compound & symmetry & method & result \\
\hline
LaAuO & P4/nmm & HSE06+SOC & intrinsic thermopower at room temperature -266 μV/K; intrinsic thermopower at 600 K -189 μV/K; intrinsic thermopower at 900 K -146 μV/K \\
NiIr$_{2}$ & Immm & r2SCAN & energy below which phonons contribute half of the electrical resistivity at 77 K 17 meV \\